Calculated properties

non-crystalline InGaZnO4 formed by cooling at 270 kelvin per picosecond, O atom (bonded to 3 In and 1 Ga at 1.82 to 2.24 Å), non-defective cell, melt-quench realization 7 by LAK on r²SCAN geometries (remark: such values missed their lab check; a learned potential made the glass) → ¹⁷O quadrupole coupling C_Q (eQV_zz/h) -2.50 MHz